First-principles data

At the ωB97M-V/SMD//B3LYP-D4 level, the aqueous cleavage of the Si-O bond of Si(NH2)(OH)2-OSiH3 (a cluster model of silicon oxynitride) by HO2⁻ (keeping its O-O bond) (associative attack at 1 molar etchant, with 3 more water molecules included explicitly) (remark: this method missed its lab check) shows a ΔG(INT3, adduct) vs. separated reactants at 25 °C of -2.9 kJ mol⁻¹, a Gibbs free energy of the fourth transition state (Si-O bond cleavage) relative to the separated reactants at 25 °C of 33.6 kJ mol⁻¹ and a Gibbs free energy change from the separated reactants to the product complex at 25 °C of -24.1 kJ mol⁻¹. According to LC-ωPBE-D3(BJ)/SMD//B3LYP-D4, Sn–O bond cleavage in Sn(OH)₃-OSn(OH)₃ (a cluster model of SnO₂) by HF₂⁻ in aqueous solution (1 M etchant, 6 more waters treated explicitly, bond from the metal to the incoming group forms first) (remark: this method missed its lab check; includes the metal's uptake of water; the metal may hold too few waters; forms with a further bridge, which can be much lower, were left out) has a Gibbs energy ΔG at 25 °C of the third intermediate referenced to the separated reactants (uncleaved bond, new ligand other than water at the metal centre) of -104.5 kJ mol⁻¹ and a Gibbs free energy change from the separated reactants to the product complex at 25 °C of -145.6 kJ mol⁻¹. According to ωB97M-V/SMD//B3LYP-D4, aq. H₂O₂ oxidation of AlCl₂(H₂O)-AsH₂ (Al-As bond, AlAs cluster model) (stepwise oxidation mechanism, 3 additional explicit waters, etchant concentration 1 mol/L) (remark: this method missed its lab check; includes the metal's uptake of water; the metal may hold too few waters) has a Gibbs energy ΔG at 25 °C of the third intermediate referenced to the separated reactants (uncleaved bond, new ligand other than water at the metal centre) of -43.7 kJ mol⁻¹ and a Gibbs free energy change from the separated reactants to the product complex at 25 °C of -399.6 kJ mol⁻¹. At the LC-ωPBE-D3(BJ)/SMD//B3LYP-D4 level, the aqueous cleavage of the Si-H bond of SiH2(NH2)-H (a cluster model of hydrogen-rich nitride or polysilazane) by F⁻ (associative attack at 1 molar etchant, with 3 more water molecules included explicitly) (remark: this method missed its lab check) shows a ΔG(INT3, adduct) vs. separated reactants at 25 °C of 33.9 kJ mol⁻¹, a Gibbs free energy of the fourth transition state (Si-H bond cleavage) relative to the separated reactants at 25 °C of 69.8 kJ mol⁻¹, a Gibbs energy of the fourth intermediate relative to the separated reactants, with the bond broken and a new group on the center, 25 °C of 41.1 kJ mol⁻¹, a free energy of TS5 (2 H transfers) relative to isolated reactants at 25 °C of 49.5 kJ mol⁻¹ and a Gibbs free energy change from the separated reactants to the product complex at 25 °C of -49.4 kJ mol⁻¹. According to PBE0-D3(BJ)/SMD//B3LYP-D4, aqueous-phase Hf–O bond breaking by the HF₂⁻ anion in hafnium silicate modeled by the Hf(OSiH₃)₂(OH)-OSiH₃ cluster (1 M etchant, 3 more waters treated explicitly, bond from the metal to the incoming group forms first) (remark: this method missed its lab check; includes the metal's uptake of water; the metal may hold too few waters; forms with a further bridge, which can be much lower, were left out) has a Gibbs energy ΔG at 25 °C of the third intermediate referenced to the separated reactants (uncleaved bond, new ligand other than water at the metal centre) of -71.1 kJ mol⁻¹, a Gibbs free energy of the fourth transition state (Hf-O bond cleavage) relative to the separated reactants at 25 °C of -36.1 kJ mol⁻¹ and a Gibbs free energy change from the separated reactants to the product complex at 25 °C of -76.7 kJ mol⁻¹. According to r2SCAN-D4/SMD//B3LYP-D4, the aqueous cleavage of the Si-Si bond of SiH2(NH2)-SiH3 (a cluster model of silicon-rich nitride) by F⁻ (3 further explicit waters, etchant at 1 mol/L, associative path) (remark: this method missed its lab check) has a ΔG(INT3, adduct) vs. separated reactants at 25 °C of 18.6 kJ mol⁻¹, a Gibbs energy of the fourth transition state relative to the separated reactants (Si-Si breaks, 25 °C) of 43.4 kJ/mol, a Gibbs energy of the fourth intermediate relative to the separated reactants, with the bond broken and a new group on the center, 25 °C of 1.7 kJ mol⁻¹, a relative Gibbs energy of TS5 (H transfer, 25 °C, separated reactants = 0) of -1.0 kJ mol⁻¹ and a Gibbs free energy change from the separated reactants to the product complex at 25 °C of -78.8 kJ mol⁻¹. According to r2SCAN-D4/SMD//B3LYP-D4, the aqueous cleavage of the Si-O bond of SiF3-OSiH3 (a cluster model of SiO2) by H3PO4 (6 further explicit waters, etchant at 1 mol/L, associative path) (remark: this method missed its lab check) has a ΔG(INT3, adduct) vs. separated reactants at 25 °C of 15.3 kJ mol⁻¹, a Gibbs free energy of the fourth transition state (Si-O bond cleavage) relative to the separated reactants at 25 °C of 37.8 kJ mol⁻¹ and a Gibbs free energy change from the separated reactants to the product complex at 25 °C of 24.6 kJ mol⁻¹. According to DLPNO-CCSD(T)/CBS//B3LYP-D4 plus ωB97M-V/SMD solvation, aq. H₂O₂ oxidation of Al(OH)₂(H₂O)-PH₂ (Al-P bond, AlP cluster model) (stepwise oxidation mechanism, 3 additional explicit waters, etchant concentration 1 mol/L) (remark: this method missed its lab check; includes the metal's uptake of water; the metal may hold too few waters) has a Gibbs energy ΔG at 25 °C of the third intermediate referenced to the separated reactants (uncleaved bond, new ligand other than water at the metal centre) of -41.4 kJ mol⁻¹, a Gibbs energy of the fourth transition state relative to the separated reactants (P-O forms, Al-P breaks, O-O breaks and H transfer, 25 °C) of 18.9 kJ/mol and a Gibbs free energy change from the separated reactants to the product complex at 25 °C of -427.1 kJ mol⁻¹.